## PtPdNi₂Si₂ (#99), point defect Si(Pt) (q = 0), 24-atom simulation cell
LDA results
electronic density of states near the Fermi level (within about 0.4 eV): 0.321 states/eV per atom

## CrB-type YSi, point defect La(Y), substituted fraction x = 1/16
PBEsol results
electronic density of states near the Fermi level (within about 0.4 eV): 0.564 states/eV per atom

## Mg₆CrMnO₈ (#123), point defect V(Mg) (q = 0) (site 1 of 3), 32-atom simulation cell
PBEsol results
electronic density of states near the Fermi level (within about 0.4 eV): 0.072 states/eV per atom
near-E_F spin polarization: 97.64 %
total spin magnetic moment of the cell: 16 μB
max. atomic spin moment m_s: 4.003 μB

## LaHf₂Zn₉ (#166)
HSE06 results
electronic density of states near the Fermi level (within about 0.4 eV): 0.544 states/eV per atom

## TiSnPt2Se8 (P3m1), Ga substituting for Sn, 1 in 4
r²SCAN+SOC results
electronic density of states near the Fermi level (within about 0.4 eV): 0.256 states/eV per atom

## Ag₉Zn₂Ga (#123), point defect Zn(Ag) (q = 0) (site 4 of 4), 24-atom simulation cell
LDA results
electronic density of states near the Fermi level (within about 0.4 eV): 0.284 states/eV per atom

## Sc₂TeSe (#160)
r²SCAN+SOC results
electronic density of states near the Fermi level (within about 0.4 eV): 0.440 states/eV per atom

## Ta₂WMn (#225)
r2SCAN results
electronic density of states near the Fermi level (within about 0.4 eV): 0.634 states/eV per atom